Simulation summary

Crystal, Symmetry, Case, Method, Work function [eV]
Hf2IrN2, I4/mmm, (001) surface, r2SCAN meta-GGA, 2.13
Ba6PtCu, R-3, (01-12) surface, r2SCAN meta-GGA, 2.30
Pt5B2(11-3) slab, C2/m, -, r2SCAN meta-GGA, 5.32
HfZnAl2, P4/mmm, (212) surface, r2SCAN+rVV10, 4.26
Nb4NiGe(100) slab, P4/mcc, no spin, r2SCAN meta-GGA, 4.25
FeCo5(111) slab, Cmmm, -, r2SCAN meta-GGA, 4.55
Ta3Si2(211) slab, P4/mbm, -, r2SCAN+rVV10, 4.32
Ba2Cu3Sn5, Ibam, (101) surface, r2SCAN meta-GGA, 3.59
Ru2MnAl, Fm-3m, (110) surface, r2SCAN meta-GGA, 4.60
Nb7B4C4(001) slab, Immm, -, r2SCAN meta-GGA, 3.15
Nd5AsS5(101) slab, C2/m, -, r2SCAN meta-GGA, 2.95
Sc3In, Pm-3m, (110) surface, r2SCAN meta-GGA, 3.70
PdGa2(331) slab, Fm-3m, -, r2SCAN meta-GGA, 4.51
LaEr2Si4(110) slab, Immm, -, r2SCAN meta-GGA, 3.63
YGa2(11-20) slab, P6/mmm, -, r2SCAN meta-GGA, 4.28
FePd8(211) slab, I4/mmm, -, r2SCAN meta-GGA, 4.70
BaHg2Sn2(100) slab, P4/nmm, -, r2SCAN meta-GGA, 3.66
Sc2InC MAX phase(10-12) slab, -, -, r2SCAN+rVV10, 3.22
Dy2Sc, P63/mmc, (10-13) surface, r2SCAN+rVV10, 3.21
NdIrGe(101) slab, Pnma, -, r2SCAN meta-GGA, 2.63
MgRhP(10-11) slab, P-62m, -, r2SCAN meta-GGA, 3.88
Cu2MnSn(100) slab, Fm-3m, -, r2SCAN meta-GGA, 4.31
L10 PdAu(101) slab, P4/mmm, -, r2SCAN meta-GGA, 5.32
A15 V3As, Pm-3n, (100) surface, r2SCAN meta-GGA, 3.78
Pd5InSe2(001) slab, I4/mmm, -, r2SCAN+rVV10, 5.15
LaNi4Cu, P-6m2, (11-21) surface, r2SCAN meta-GGA, 3.74
LaPd4Sb2(210) slab, P42/mnm, -, r2SCAN meta-GGA, 3.59
Gd3GaO(110) slab, Pm-3m, -, r2SCAN meta-GGA, 2.84
delta′-dititanium nitride(001) slab, -, -, r2SCAN meta-GGA, 3.59
Fe8Al(101) slab, I4/mmm, -, r2SCAN meta-GGA, 4.03
Li3Ni4Ge2, P-3m1, (0001) surface, r2SCAN meta-GGA, 2.58
LiMgIn(11-20) slab, P63/mmc, -, r2SCAN meta-GGA, 3.86